formula & space group & method & bulk elastic modulus [GPa] \\
\hline
monoclinic Hg-In-Bi compound Hg$_2$InBi$_5$ & Cm, monoclinic & r2SCAN+rVV10 & 38 \\
orthorhombic scandium indium oxide (Sc$_3$InO) & Cmcm, orthorhombic & DFT-r2SCAN & 99 \\
monoclinic Pr$_4$B$_4$O$_{11}$F$_2$ & C2/c, monoclinic & DFT-r2SCAN & 149 \\
cubic Mg-Zr-Ir-Al compound MgZrIrAl & F$\bar{4}$3m, cubic & DFT-r2SCAN & 150 \\
rhombohedral indium gallium oxide (InGaO$_2$) & R$\bar{3}$m, rhombohedral & DFT-r2SCAN & 156 \\
triclinic Ca$_2$As$_2$O$_7$ & P$\bar{1}$, triclinic & DFT-r2SCAN & 91 \\
rhombohedral Ca-La-Al compound CaLa$_3$Al$_8$ & R3m, rhombohedral & DFT-r2SCAN & 67 \\
trigonal Ag-Zn-Al compound Ag$_4$ZnAl$_7$ & P$\bar{3}$m1, trigonal & DFT-r2SCAN & 98 \\
cubic Mo-Fe-Pt compound MoFe$_4$Pt & F$\bar{4}$3m, cubic & DFT-r2SCAN & 194 \\
triclinic Ti$_4$Ca$_4$GeSi$_3$O$_{20}$ & P1, triclinic & DFT-r2SCAN & 129 \\
monoclinic PrKSiSe$_4$ & P2$_1$, monoclinic & r2SCAN+rVV10 & 25 \\
tetragonal calcium niobium platinum germanide (Ca$_2$NbPt$_3$Ge$_4$) & P$\bar{4}$m2, tetragonal & DFT-r2SCAN & 118 \\